formula, symmetry, system, method, remark, ΔH_f [eV per atom], experiment
rhombohedral Al5P3As2, R3m, -, DFT-PBE, -, -0.56, -
Al2TaCo3, Cm, -, DFT (LDA), doubtful: it includes the strain energy of another functional's geometry, -0.29, -
hexagonal VMoP2F2, P-6m2, -, LAK, doubtful: it includes the strain energy of another functional's geometry, -0.77, -
monoclinic AlFeMnSb, P21, -, SevenNet-0 (machine-learned potential), -, -0.05, -
rhombohedral AlGaNP, R3m, -, r²SCAN+rVV10, -, -0.53, -
monoclinic Ga2NAs, Cm, -, PET-MAD-S 1.6 (machine-learned potential), -, -0.24, -
orthorhombic W5Ge3Si7, Fmm2, -, AM05, doubtful: it includes the strain energy of another functional's geometry, -0.32, -
B2 AlCo, -, -, RPBE, -, -0.58, formation enthalpy = -26.4 kcal/mol (CsCl type)
beta-Sn3N4, P63/m, -, DFT-PBEsol, -, 0.20, -
monoclinic CoCdAs2O7, C2/c, -, PBE+U, -, -1.58, -
monoclinic Sn2GeSb, Cm, -, DFT-PBEsol, -, 0.05, -
trigonal AlInPAs, P3m1, -, PBE+SOC, doubtful: it includes the strain energy of another functional's geometry, -0.36, -
orthorhombic Ag2ClBr, Amm2, -, PET-MAD-S 1.6 (machine-learned potential), -, -0.56, -
trigonal GaB2N2P, P3m1, -, DFT-PBEsol, -, -0.36, -
monoclinic Co2CdO3, P21/m, -, PBE+U, -, -1.23, -
trigonal Hf2SSe3, P-3m1, "P-3m1 ordering, 12% unlike pairs", PBE+D3(BJ), -, -1.42, -